First-principles data

With PBEsol, we obtain for Co2Cu in I4/mmm a net moment of 1.06 μB per atom.
With SCAN, we obtain for gallium orthoniobate in C2/m a mean electron mass of 1.74 electron masses.